polar orthorhombic (Pca21) HfO2 with La on 6.25% of the cation sites and Ta on 6.25% of the cation sites, (001) film at +2% biaxial strain, one quasi-random Hf28La2Ta2O64 cell, single domain, axis 1 the long one and 3 along the polarization as counted from fluorite / r²SCAN+rVV10 (remark: not checked against measurements) / piezoelectric constant d33,f of a clamped film (along its normal) -6.97 pm/V
hexagonal boron nitride, Ni at an interstitial site / r²SCAN+rVV10 with HSE06 band edges (remark: a lower state may be missing; less sure for a partly filled d or f shell; an unsure finite-size correction; the host's gap may be too narrow) / transition level above valence band (+2/+1) 0.90 eV / transition level below conduction band (+2/+1) 4.61 eV
4H-silicon carbide [P63mc, No. 186], C self-interstitial, overall spin moment 2 μB when the defect charge is 0, 1 μB when it is -1, metastable arrangement when it is -1 / DFT-HSE06 (remark: the spin is unsure; such energies were too low in their lab check) / vertical photoionization energy (electron release from charge -1) 0.70 eV / vertical emission energy if radiative (hole capture at charge -1) 2.44 eV / vertical photoionization energy (hole release from charge 0) 3.12 eV
freestanding (001)-oriented ZrO2 thin film 6 cation layers thick, cut from the ferroelectric orthorhombic Pca2_1 phase, polar axis [001], coverage of 3 H2O per 27 Å² on each face, with 1 H⁺ per 27 Å² shifted from the positive face to the negative face / HSE06 on r²SCAN+rVV10 geometries (remark: not checked against measurements; some molecules are loosely bound and turn easily; sensitive to the arrangement of H; the k-mesh can miss a band edge) / ionisation energy (polarization's positive face) 7.14 eV / ionisation energy (polarization's negative face) 6.13 eV / electron affinity (polarization's positive face) 1.64 eV / electron affinity (polarization's negative face) 0.63 eV / calculated band gap (counting any surface states) 5.50 eV
amorphous In-Ga-Zn oxide (In:Ga:Zn = 2:1:1), O atom (bonded to 1 In and 3 Zn; 3.74 Å from the defect) at an O vacancy (charge 0; the missing O was bonded to 2 In and 1 Ga; nearest metals Ga at 1.6 Å, In at 1.7 Å, In at 2.2 Å, Zn at 3.8 Å and In at 3.9 Å) / DFT-r2SCAN (remark: such values missed their lab check; a learned potential made the glass) / quadrupole coupling C_Q of ¹⁷O 4.39 MHz / field-gradient asymmetry η 0.54
gaseous Hf(NMe2)2(OH)2, name: bis(dimethylamido)dihydroxohafnium / ωB97M-V without VV10//ωB97X-D3(BJ) (remark: not checked against measurements) / mean static electronic polarizability 17.8 Å³
clean (100) surface of TiN, reaction Mo(NMe2)4 → C8H23MoN4* + H* (by C-H scission, on the surface's metal atoms; Mo(NMe2)4 = tetrakis(dimethylamido)molybdenum) at a full inhibitor layer of aniline (bound by aniline → C6H6N* + ½ H2; 4.5 per nm²), less one molecule per cell,, slab cell with a surface area of 1.78 nm² / optB88-vdW//r²SCAN+rVV10 (remark: not checked against measurements; from a constrained structure, not a true saddle) / transition-state energy (relative to the separated reactants) 0.77 eV / activation barrier (from the adsorbed state) 1.84 eV / shift of the transition-state energy by the inhibitor (inhibited less uninhibited surface, each at its best site) 3.44 eV
Cu [Fm-3m], interstitial B at the coherent twin boundary on (111) / DFT-r2SCAN / Bader charge of B (on the lowest site in the fault) -0.25 e / distance from B to its nearest atom (on the lowest site in the fault) 1.939 Å / Bader charge of B (far from the fault) -0.25 e / distance from B to its nearest atom (far from the fault) 1.941 Å / relaxation volume (far from the fault) 10.3 Å³
substitutional nitrogen impurity (N_O) in amorphous InGaZnO4, at an O site originally bonded to Ga at 1.88 Å, Zn at 2.06 Å, Ga at 2.15 Å, In at 2.18 Å, Fermi level at the conduction band minimum, against ½N2 and ½O2 / DFT-HSE06 (remark: a learned potential made the glass; not checked against measurements, and a related check on crystals missed; one site in one model; may include the glass's own relaxation) / formation energy (charge -1) 3.57 eV
ligand-exchange pathway from NbI5 + AlH(CH3)2 to NbHI4 + Al(CH3)2I in the gas phase / PW6B95-D3(BJ)//ωB97X-D3(BJ) (remark: not checked against measurements) / transition-state enthalpy at 298 K (relative to the separated reactants, singlet path, step 2 of 2) -129.0 kJ/mol
clean Co(0001), surface Co atom (bonded to 9 Co, and to 2 Si of the adsorbate; 0.1 Å above the adsorbate-free surface's top heavy atom) beside reacted Si2H6 (split into H4Si2 (on Co) and 2 × H (on Co)), 1.19 nm⁻² coverage / r²SCAN on r²SCAN+rVV10 geometries (remark: other products may be lower) / Bader charge of Co (ground state) -0.15 e / Bader charge of Co (with the core hole, counting its charge) -0.19 e / local spin moment of Co (ground state) 1.54 μB / local spin moment of Co (with the core hole) 0.34 μB
wurtzite AlN with Zn on 16.7% of the cation sites and Hf on 16.7% of the cation sites, stress-free, one quasi-random Al32Zn8Hf8N48 cell, single domain / DFT (LDA) (remark: not checked against measurements) / elastic constant C11 317 GPa / elastic constant C12 148 GPa / elastic constant C13 131 GPa / elastic constant C33 256 GPa / elastic constant C44 91 GPa
IrCl(CO)3 + O2 + CH3OH thermal ALD of Ir on an Ir(111) substrate, reactants dosed in the order listed, doses: 10 Pa for 2 s then 100 Pa for 10 s then 100 Pa for 10 s, with 5 s purges / a mean-field microkinetic model on rev-vdW-DF2 (worse than guessing on published processes) (remark: this model missed its lab check; the model has no sink for the precursor's carbon, so any that stays limits growth; by-products leave only because the model's crowding weakens their binding; self-limited growth; growth may be false, as it's under a layer whose volatility is assumed) / net Ir growth per cycle (200 °C) 2.4 atoms/nm²
tBuNH2 adsorbed on α-quartz SiO2(0001) with 9.7 geminal silanols per nm², adsorbed as the whole molecule, 0.70 per square nanometre / r²SCAN+rVV10 (remark: this method missed its lab check) / adsorption energy (negative if bound) -0.84 eV
the aqueous cleavage of the Si-N bond of Si(OH)2-NH in the ring Si(OH)2NH(SiH2NH)3 (a cluster model of silicon nitride) by OH⁻, 3 further explicit waters, etchant at 1 mol/L, associative path / ωB97M-V/SMD//B3LYP-D4 (remark: this method missed its lab check) / electronic energy of the product complex relative to the separated reactants -104.6 kJ/mol
gas-phase dissociative electron attachment e⁻ + GeMe(NMe2) → Ge(NMe2) + CH3⁻ / r²SCAN-D4//ωB97X-D3(BJ) (remark: not checked against measurements) / thermochemical threshold energy at 0 K 2.63 eV
Al/Pd-terminated B20 PdAl(100) with a flat, clean surface, cut with its top layer 0.96 Å above the next (Al/Pd) layer, primitive surface cell / DFT-r2SCAN / relaxation of the top interlayer spacing (negative if it contracts) -21.0 %
pseudomorphic V film on the bare TaC(100) surface, 3-layer film / r²SCAN+rVV10 / work function 3.83 eV / shortest distance from the first layer to substrate C 2.00 Å / Bader charge per atom of the first layer 0.40 e / magnitude of the top layer's Hirshfeld spin moment per atom 1.21 μB / top layer's d-band centre relative to the Fermi level 0.71 eV
oxygen vacancy point defect sitting on the 180° wall between ferroelectric domains, wall plane (100), in the tetragonal phase of PbTiO3, film lattice parameters a and b pinned to SrTiO3, defect charge +2, on site (0, 0.5, 0.5) of the non-polar prototype cell, one defect in every 65 Å² of wall plane, wall held planar throughout its motion / LDA on r²SCAN+rVV10 geometries (remark: not checked against measurements; may not be converged with the cell's length) / barrier for the same area of wall without the defect 0.360 eV
bare TiN(100) versus amorphous SiO2 with 4.1 OH per nm², initial uptake of MoOCl4 with no inhibitor, precursor at 10 Pa / transition-state theory on optB88-vdW//r²SCAN+rVV10 (no better than guessing on published processes) (remark: r2SCAN+rVV10 missed its lab check on sticking probabilities; first steps on ideal surfaces, not a film's selectivity; one patch of a glass that a learned potential made; the slab has a lower form; this approach missed its lab check on selectivity; uptake on TiN(100) may be too high) / log10 of the uptake rate on TiN(100) over that on SiO2 (250 °C) 1.1 / log10 of the uptake rate on TiN(100) over that on SiO2 (400 °C) 1.9 / log10 of the uptake rate on TiN(100) over that on SiO2 (550 °C) 2.4
dissociation of adsorbed CCHC to adsorbed CHC and C on the Rh(111) surface with atomic oxygen preadsorbed at a coverage of 13.9 nm⁻², lateral cell area: 1.01 nm² / harmonic transition-state theory on r²SCAN+rVV10//rev-vdW-DF2 (remark: the same calculation in rev-vdW-DF2 missed its lab check on clean surfaces' barriers; the surface itself rearranges; the layer rearranges into a higher form than its reference, and a lower one may exist; an adsorbed state may be short-lived; the saddle has no imaginary mode on a rigid slab; the barrier may be too low, as DFT didn't follow the whole path; the slab's lower magnetic state isn't used) / log10 of the forward rate constant in s⁻¹ (200 °C) -12.1 / log10 of the forward rate constant in s⁻¹ (300 °C) -7.6 / log10 of the forward rate constant in s⁻¹ (400 °C) -4.4
aqueous dissociation ([In(C3H3O4)(H2O)5]^2+ = [In(C3H2O4)(H2O)4]^+ + H2O + H^+), ligand, in any protonation state: malonate / ωB97M-V/SMD//B3LYP-D4 with 12 explicit outer waters plus a DLPNO-CCSD(T) correction found without them (remark: the same calculation in ωB97M-V/SMD missed its lab check; the method's mean absolute error on like measurements is 1.9 log units) / pKa at 25 °C -0.7
the Σ19 (116)[1-10] symmetric tilt grain boundary in bcc Ta / PBEsol with spin–orbit coupling + Landauer transport (remark: the same calculation in r2SCAN missed its lab check) / specific resistance 0.655 fΩ m² / mean electron reflection probability 54.2 % / Landauer conductance per area 0.8271 ×10¹⁵ S/m²
gaseous SiI4, name: silicon tetraiodide / B2GP-PLYP-D3(BJ)//ωB97X-D3(BJ) / vertical ionization energy 9.27 eV